## silver carbide AgC (space group P6₃/mmc)
SevenNet-0 (machine-learned potential) results
volume: 14.8 Å³ per atom

## ordered Hf₀.₂₅Zr₀.₅Ti₀.₂₅O₂(010) (space group Cmmm), 3.4 Å thick layer
DFT (PBE) results
surface energy: 1.79 J/m²

## ordered Mg₀.₅Zn₀.₅O (space group R-3m), neutral Mg-on-Zn antisite defect (Mg_Zn), 64-atom supercell, referenced to the pure elements
DFT (PBEsol) results
formation energy: -2.84 eV

## magnesium lead oxide MgPbO₃ (space group R3c), (11-20) surface, 10.8 Å thick layer
DFT (PBEsol) results
computed band gap: 0.88 eV

## GaScN2 (space group R3m)
DFT (PBEsol) results
lattice constant a: 3.303 Å
lattice constant c: 16.26 Å
density: 4.628 g/cm³
mean distance to the nearest neighbour: 1.988 Å
shortest distance between two atoms: 1.951 Å

## SnGe7 (space group Pmm2), neutral Ge-on-Sn antisite, 32-atom cell
DFT (PBE) results
density of states within about 0.4 eV of the Fermi level: 0.057 states/eV per atom

## Ir-Pd compound IrPd₂ (space group Cmmm)
PET-OMat-S (machine-learned potential) results
shear modulus (Hill average): 82.38 GPa
Young's modulus (Hill average): 217.9 GPa

## Zn₂Cd₅SSe₆ (space group R3m), Li at the Cd position (Li_Cd) (site 5 of 5), x_Li = 6.67%
DFT (PBEsol) results
lattice constant a: 4.150 Å
lattice constant c: 72.09 Å
mean distance from the doped site to its 4 nearest neighbours: 2.482 Å
change in volume per atom: -1.244 %

## MgIn (space group P4/mmm), (110) surface, 18.3 Å film
DFT (PBEsol) results
surface energy: 0.68 J/m²

## Fe2P-type Pt₂Ge(10-10) (space group P-62m), 17.6 Å thick layer
MACE-MPA-0 (machine-learned potential) results
surface energy: 1.25 J/m²

## Li-Pb compound Li₃Pb (space group Fm-3m), Bi at the Pb position (Bi_Pb), 1 out of 8
DFT (PBE) results
remark: doubtful: it includes the strain energy of another functional's geometry
substitution energy: -0.73 eV

## zirconium tantalum boride ZrTaB₂ (space group R-3m), (10-10) surface, 5.8 Å thick layer
DFT (PBE) results
mean distance to the nearest neighbour: 2.118 Å
distance between the film's outermost nuclei: 5.114 Å
shortest distance between two atoms: 1.768 Å